Cu3Au-type PtNi3(311) surface, 5.4 Å film by PET-OMat-S (machine-learned potential) -> E_surf 2.25 J/m²